gaseous Al(EtCp)Me, name: (ethylcyclopentadienyl)(methyl)aluminium; ωB97M-V//ωB97X-D3(BJ); energy change on structural relaxation of the cation after vertical ionization -1.17 eV; energy change of the anion on optimisation from the neutral geometry to a rearranged minimum -0.71 eV
gas-phase reaction Al(OEt)3 + H2O → Al(OH)(OEt)2 + EtOH; r²SCAN-D4//PBE0-D3(BJ) (remark: not checked against measurements); enthalpy of reaction at 298 K -1.1 kJ mol⁻¹
gaseous P(NHMe)3; PBE0-D3(BJ); molecular dipole moment 1.41 D; HOMO energy level -5.85 eV; theoretical frontier orbital energy gap 5.63 eV; zero point energy 435.5 kJ mol⁻¹; molar entropy under standard conditions of pressure, 298 K 416 J/(mol K); harmonic ν̃ of the most intense IR band 1127 cm⁻¹
unsupported (10-10) nanosheet of 6 cation layers taken from the wurtzite polymorph of ZnO (P6_3mc), 2×1 cell, with 2 × (O replaced by 2 F) on each face per 34 Å² cell; one-shot HSE06 on r²SCAN+rVV10 orbitals and geometries (remark: this method missed its lab check; the k-mesh can miss a band edge); IE from the bulk valence band edge (two-face mean) 9.02 eV
gas-phase reaction CuCp(PMe3) → CuCp + PMe3; a collision-limit estimate on r²SCAN-D4//PBE0-D3(BJ) (remark: not checked against measurements); upper limit of log10 k∞ (k∞ in s⁻¹) at 200 °C -9.5; upper limit of log10 k∞ (k∞ in s⁻¹) at 300 °C -4.5; upper limit of log10 k∞ (k∞ in s⁻¹) at 400 °C -1.1
In-Ga-Zn oxide (amorphous, 4:2:3 metal atomic ratio), O atom (neighbours In at 2.01 Å (which has 4 O), In at 2.17 Å (6 O), In at 2.30 Å (6 O), Zn at 2.32 Å (5 O); 2.28 Å from the defect) at an O vacancy (charge +2; the missing O was bonded to 2 In and 1 Zn; nearest metals Zn at 2.0 Å, In at 2.4 Å, In at 2.6 Å, In at 3.1 Å and Zn at 3.1 Å), broadening of 1 eV, energy axis shifted so the ZnO peak matches experiment; r²SCAN with a full core hole (remark: such values missed their lab check; a learned potential made the glass); O K-edge absorption onset at a cross section of 0.25 Mb 530.60 eV; absorption-weighted mean photon energy ⟨E⟩ at the O K edge from 528 to 548 eV 538.13 eV; photon energy of the 1st of 3 absorption maxima at the oxygen K edge 533.8 eV; O K-edge photoabsorption peak location (no. 2 of 3) 537.2 eV; energy of the 3rd of 3 peaks in the O K-edge XAS spectrum 540.9 eV
LiNbO3 (R3c), LiNbO3 structure, sheared on the (11-20) plane in the [1-100] direction, all other stresses zero; HSE06 on r²SCAN geometries (remark: the same calculation in r2SCAN missed its lab check); theoretical strength in shear τth (estimated at the strain of the r²SCAN stress peak) 8.22 GPa
BaAlGeF (P4/nmm), r2SCAN-optimized geometry; LAK + Boltzmann transport with a constant mean free path (remark: not checked against measurements); transverse orbital magnetoresistance ratio averaged over three axes for field times mean free path of 100 T nm 7.2 %; transverse orbital magnetoresistance ratio averaged over three axes for field times mean free path of 1000 T nm 220 %; longitudinal orbital MR (three-axis average, field × mean free path = 100 T nm) 5.4 %; longitudinal orbital MR (three-axis average, field × mean free path = 1000 T nm) 37 %
H2* on Ru(0001); detailed balance with unit sticking on RPBE//rev-vdW-DF2 (remark: the same calculation in rev-vdW-DF2 missed its lab check on binding energies); log10 of the desorption rate constant in s⁻¹ at 200 °C 11.6; log10 of the desorption rate constant in s⁻¹ at 300 °C 12.0; log10 of the desorption rate constant in s⁻¹ at 400 °C 12.3
GaN(0001) with OH and H2O coadsorbed in a 3:1 ratio and occupying all top-layer Ga sites, band of the O-H stretch of hydrogen-bonded OH2 bonded to Ga (the 5th highest in wavenumber of 5 such; one mode per cell), cell covering 1.0 square nanometres; r²SCAN+rVV10 (remark: the slab has an unscreened polarization field); mean bond length ⟨r⟩ of the stretching bonds 1.026 Å; Cartesian harmonic force constant k coupling the two atoms along their bond 25.8 eV/Å²; hydrogen-bonding distance r(H···O) 1.61 Å
an isolated pair of neutral Na and Au atoms, lowest electronic state found, spin-unrestricted; scalar-relativistic r²SCAN; number of excess majority-spin electrons at a distance of 1.4 Å 0.00; number of excess majority-spin electrons at a distance of 1.5 Å 0.00; number of excess majority-spin electrons at a distance of 1.6 Å 0.00; number of excess majority-spin electrons at a distance of 1.8 Å 0.00; number of excess majority-spin electrons at a distance of 2 Å 0.00; number of excess majority-spin electrons at a distance of 2.2 Å 0.00
amorphous InGaZnO with metal composition In:Ga:Zn = 10:1:1 in atomic ratio; r2SCAN (remark: a learned potential made the glass); share of linked metal-oxygen polyhedra that share a corner 69 %; share of linked metal-oxygen polyhedra that share an edge 31 %; share of linked metal-oxygen polyhedra that share a face 0 %
4H-SiC (P63mc), vacancy of C, on the quasi-cubic site of C, net spin 0 μB at charge +2 and 1 μB at charge +1; r²SCAN + one-dimensional multiphonon theory with HSE06 coupling (remark: such values missed their lab check badly, and real capture can be far faster); σp(T = 300 K) for direct multiphonon capture of a hole at a defect of charge +1 1.7e-19 cm²
[Al(HO2)(H2O)5]2+ in water, octahedral, singlet, ligand bound by 1 O, protonated at O; ligand, in any protonation state: peroxide; B3LYP-D4/C-PCM with no outer waters; Al–ligand bond length (O donor) 1.829 Å; r_min(Al–O_water) 1.916 Å; longest Al–O(H2O) bond 1.939 Å
a 2-atom Bi cluster on bare monoclinic HfO2(-111), lowest form found, unreacted with the surface; r²SCAN+rVV10 (remark: this method missed its lab check); Eb/n relative to isolated adatoms (positive = attractive) 0.85 eV; E_detach (one atom to an isolated adatom) 1.71 eV; mean adsorption energy per atom relative to free atoms (positive = exothermic) 1.81 eV
zinc blende Al0.67Sc0.33N with Ti on 18.8% of the cation sites and compensating vacancies on 6.25% of the cation sites, stress-free, one quasi-random Al20Sc16Ti9N48 cell; r2SCAN (remark: the same calculation in HSE06 missed its lab check); theoretical band gap Eg (counting any defect levels) 1.16 eV
the gas-phase dissociation CoMe⁺ → Co⁺ + CH3; ωB97M-V//ωB97X-D3(BJ) (remark: not checked against measurements; the double hybrid and the other functionals disagree); 0 K dissociation energy 2.24 eV
reaction Al(C2H5)(dmap)* → Al(dmap)* + C2H5* on Al/Ni-terminated NiAl(110), dmap: 1-dimethylamino-2-propoxide; RPBE//rev-vdW-DF2 (remark: this method puts whole depositions too far uphill); energy change of the surface reaction, each species adsorbed on its own 0.53 eV
a shorted capacitor of polar (Pca21) Hf0.5Zr0.5O2 (001) between Mo(110) electrodes, 8 cation planes thick, ordered alloy, bcc Mo strained to fit the film, abrupt single-domain model, polarization counted from cubic fluorite, with 1/2 H added for each outermost cation at its top interface, polarized toward the top interface, planes counted from the interface that the polarization points away from; r²SCAN+rVV10 (remark: not checked against measurements); local density of states at the Fermi energy in cation plane 1 0.085 per eV per cation; local density of states at the Fermi energy in cation plane 2 0.0047 per eV per cation; local density of states at the Fermi energy in cation plane 3 0.00023 per eV per cation; local density of states at the Fermi energy in cation plane 4 1.9e-05 per eV per cation; local density of states at the Fermi energy in cation plane 5 3.9e-05 per eV per cation; local density of states at the Fermi energy in cation plane 6 0.00054 per eV per cation
*CH2CHCHCH2 → *CH2CHCCH2 + *H over Rh(111); harmonic transition-state theory on optB88-vdW//rev-vdW-DF2 (remark: the same calculation in rev-vdW-DF2 missed its lab check on barriers); base-10 logarithm of the forward reaction rate constant in s⁻¹ at 200 °C 8.7; base-10 logarithm of the forward reaction rate constant in s⁻¹ at 300 °C 9.5; base-10 logarithm of the forward reaction rate constant in s⁻¹ at 400 °C 10.0; base-10 logarithm of the per-site reverse rate constant in s⁻¹ at 300 °C and unit coverages 8.8; log10 of the reactive sticking coefficient at 300 °C 0.0
LaSi2 (I4_1/amd), La interstitial (La(i)); r²SCAN + defect scattering theory (remark: not checked against measurements; less reliable, as a host atom has left its site); Δρ0,avg/c in the dilute limit 44.3 μΩ cm per at.%; Δρ0,a/c in the dilute limit 42.7 μΩ cm per at.%; specific residual resistivity along the c axis (dilute limit) 47.4 μΩ cm per at.%
gas-phase dissociation 1,4-C6H4(NH2)2 → C6H7N2 (SMILES [NH]c1ccc(N)cc1) + H, parent molecule: 1,4-diaminobenzene; CCSD(T)//ωB97X-D3(BJ) (remark: not checked against measurements); BDE(0 K) 3.68 eV
Pca2₁ Hf0.25Zr0.75O2 with 12.5% Y on cation sites, compensated by vacancies on 3.12% of O sites, σ = 0, single SQS configuration, Zr21Hf7Y4O62; r2SCAN (remark: not checked against measurements; a more distorted form of the stress-free polar phase is lower); tr(ε∞)/3 4.78
Al:ZrO2 (polar Pca2_1, 12.5% cation substitution, adjacent cation planes ⊥ a filled in sequence, compensating vacancies on 3.12% of O sites), 0 GPa, relaxed Zr28Al4O62 supercell, single domain, 1-axis on the long axis, 3-axis on the polarization vector as defined from cubic fluorite; PBEsol (remark: not checked against measurements; the polar phase is strongly distorted); e33 -1.60 C/m²; e31 0.66 C/m²; e32 -2.75 C/m²; e15 0.03 C/m²; e24 1.21 C/m²
bare β-Si3N4(0001), reaction Si2Cl6 → SiCl3* + SiCl3* (dissociative adsorption; SiCl3 = trichlorosilyl), calculated in a cell of 1.50 square nanometers; HSE06-D3(BJ)//r²SCAN+rVV10 (remark: r2SCAN+rVV10 missed its lab check on barriers; other bonds change too); Ea (reverse) 3.69 eV
bcc-Mo asymmetric 52.2° Σ75 (3 -4 0)/(2 -11 10) grain boundary with S impurities, lowest-energy structure located, 5.37 solutes per nm²; RPBE (remark: not checked against measurements; the solute changed the boundary's structure; a lower structure may exist); mean segregation energy per solute atom from the most favorable site in bulk Mo, negative if bound -2.39 eV
Pca2₁ ZrO2 with 12.5% Er on cation sites, compensated by vacancies on 3.12% of O sites, σ = 0, single SQS configuration, Zr28Er4O62; r²SCAN+rVV10 (remark: a more distorted form of the stress-free polar phase is lower); V/N_cation 34.64 Å3; average polar anion displacement relative to the fluorite structure 0.247 Å
gaseous Sn(tBu)(NMe2)3, name: (tert-butyl)tris(dimethylamido)tin; binary-encounter-Bethe (BEB) theory on Hartree-Fock orbitals with an ωB97M-V threshold (remark: not checked against measurements); total electron-impact ionization cross section at the peak 38.0 Å²; peak position of the electron-impact ionization cross section 74 eV
clean Cu(111) surface, reaction Ru(chd)(CO)3 → Ru(CO)3* + chd* (Ru(chd)(CO)3 = tricarbonyl(1,3-cyclohexadiene)ruthenium), cell footprint 0.88 nm²; optB88-vdW//r²SCAN+rVV10 (remark: not checked against measurements); reaction energy from the separated reactants to the adsorbed products, with the surface annealed -1.24 eV
gas-phase PHCl fragmenting into PH and atomic chlorine; B2GP-PLYP-D3(BJ)//ωB97X-D3(BJ) (remark: not checked against measurements); BDE(0 K) 3.24 eV
Al(N(CH3)2)2(CH3) adsorbed on Al-terminated γ-TiAl(110); r²SCAN+rVV10//rev-vdW-DF2 (remark: the same calculation in rev-vdW-DF2 missed its lab check on binding energies; the slab's lower magnetic state isn't used); adsorption Gibbs free energy ΔG_ads(T, p) at T = 200 °C and p = 10 Pa, harmonic approximation -1.21 eV; adsorption Gibbs free energy ΔG_ads(T, p) at T = 300 °C and p = 10 Pa, harmonic approximation -0.87 eV; adsorption Gibbs free energy ΔG_ads(T, p) at T = 400 °C and p = 10 Pa, harmonic approximation -0.54 eV
a-InGaZnO4, O atom (bonded to 1 In, 1 Ga and 2 Zn; 3.43 Å from the defect) at an O vacancy holding one H (charge +1; as H on metal; the missing O was bonded to 1 Ga and 3 Zn; nearest metals Zn at 1.8 Å, Zn at 1.9 Å, Zn at 2.6 Å, Ga at 3.0 Å and In at 3.4 Å); HSE06 on r²SCAN geometries (remark: such values missed their lab check; a learned potential made the glass; the sign means little, as η is near 1); oxygen-17 quadrupolar coupling C_Q 1.98 MHz